{"compound": "YPt₂Zn", "space_group": "No. 139", "method": "BEEF-vdW", "electronic DOS in a window of about ±0.2 eV centered on the Fermi energy [states/eV per atom]": 0.375, "mean Fermi velocity ⟨v_F⟩ [10⁵ m/s]": 6.328}
{"compound": "SiBr2Cl", "space_group": "C2/m", "system": "at 2 GPa", "method": "evGW@r2SCAN", "calculated E_g^dir [eV]": 7.328}
{"compound": "MgN₆ (magnesium diazide)", "space_group": "No. 70", "method": "DFT-r2SCAN", "calculated energy band gap [eV]": 4.71}
{"compound": "Sr4SnTe5", "space_group": "I4/mmm", "method": "MACE-MPA-0 (machine-learned potential)", "V/N [A^3/atom]": 37.0}
{"compound": "chalcopyrite magnesium germanium diphosphide", "system": "biaxial ε_∥ = +1%, (100) plane", "method": "DFT-r2SCAN", "strain energy [meV/atom]": 1.412, "mean biaxial stress (tension positive) [GPa]": 1.016}
{"compound": "SrAgSb", "space_group": "No. 194", "method": "DFT-HSE06", "remark": "doubtful: differences from other cells or methods may come from unequal k-meshes, smearings or other settings", "calculated energy band gap [eV]": 0.55}
{"compound": "Sc₃GeS₂", "space_group": "No. 164", "method": "DFT (LDA)", "calculated energy band gap [eV]": 0.00}
{"compound": "Pb₂TeCl₂", "space_group": "No. 164", "method": "DFT-PBEsol", "remark": "without LO-TO splitting", "maximum zone-center phonon frequency (no LO-TO splitting) [1/cm]": 166}